Compound  Symmetry  Case  Theory  Result
MnSnF₆  R3̄, no. 148  (011̄2) facet, outermost layer F, subsurface 2 F  r2SCAN+U  shift of the outer F atoms toward the vacuum, relative to the slab midplane 0.02 Å
FeHC5O4  C2/m  (11-1) surface, ending in O over FeHC  r2SCAN meta-GGA  shift of the outer O atoms toward the vacuum, relative to the slab midplane 0.28 Å
KScO2  R-3m  (10-11) surface, ending in half a plane of K over O  r2SCAN meta-GGA  shift of the outer K atoms toward the vacuum, relative to the slab midplane 0.69 Å
orthorhombic lanthanum disulfide  -  (201) facet, outermost layer S, subsurface S and 2 S  r2SCAN meta-GGA  shift of the outer S atoms toward the vacuum, relative to the slab midplane 0.05 Å
Lu₂CoAl₃  P6₃/mmc, no. 194  (101̄1) facet, outermost layer half a layer of Co, subsurface Al  r2SCAN meta-GGA  shift of the outer Co atoms toward the vacuum, relative to the slab midplane -0.48 Å
Heusler Rh2MnGe  Fm-3m  (100) surface, ending in half a plane of MnGe over 2 Rh  r2SCAN meta-GGA  shift of the outer Mn atoms toward the vacuum, relative to the slab midplane -0.03 Å; shift of the outer Ge atoms toward the vacuum, relative to the slab midplane -0.27 Å
rutile vanadium dioxide  P4₂/mnm, no. 136  (101) facet, outermost layer O, subsurface V  r2SCAN meta-GGA  shift of the outer O atoms toward the vacuum, relative to the slab midplane 0.03 Å
Ca₃LaIr  C2/m, no. 12  (001) facet, outermost layer Ca, subsurface La  r2SCAN meta-GGA  shift of the outer Ca atoms toward the vacuum, relative to the slab midplane 0.12 Å
LaNi₂In  Pmma, no. 51  (100) facet, outermost layer half a layer of Ni, subsurface LaNiIn  r2SCAN meta-GGA  shift of the outer Ni atoms toward the vacuum, relative to the slab midplane -0.52 Å
SrCa5O6  C2/m  (111) surface, ending in Ca2O2 over SrCaO2  r2SCAN meta-GGA  shift of the outer O atoms toward the vacuum, relative to the slab midplane -0.10 Å; shift of the outer Ca atoms toward the vacuum, relative to the slab midplane -0.13 Å
LaCuTeS  P2₁/c, no. 14  (011) facet, outermost layer Cu, subsurface Te  r2SCAN meta-GGA  shift of the outer Cu atoms toward the vacuum, relative to the slab midplane -1.27 Å
Ni3In  P63/mmc  (0001) surface, ending in Ni3In over Ni3In  r2SCAN meta-GGA  shift of the outer Ni atoms toward the vacuum, relative to the slab midplane -0.08 Å; shift of the outer In atoms toward the vacuum, relative to the slab midplane 0.21 Å
Ba2NiO4  I4/mmm  (001) surface, ending in BaO over NiO2  r2SCAN meta-GGA  shift of the outer Ba atoms toward the vacuum, relative to the slab midplane -0.01 Å; shift of the outer O atoms toward the vacuum, relative to the slab midplane -0.02 Å
AgHg2InSe4  I-42m  (110) surface, ending in half a plane of Hg2Se2 over AgInSe2  r2SCAN+rVV10  shift of the outer Se atoms toward the vacuum, relative to the slab midplane 0.16 Å; shift of the outer Hg atoms toward the vacuum, relative to the slab midplane -0.99 Å
melilite-type Ba₂CoGe₂O₇  -  (100) facet, outermost layer half a layer of CoO, subsurface O  r2SCAN+U  shift of the outer Co atoms toward the vacuum, relative to the slab midplane -0.76 Å; shift of the outer O atoms toward the vacuum, relative to the slab midplane -0.59 Å
NaAg₂  Fd3̄m, no. 227  (110) facet, outermost layer half a layer of Ag, subsurface NaAg  r2SCAN meta-GGA  shift of the outer Ag atoms toward the vacuum, relative to the slab midplane -0.14 Å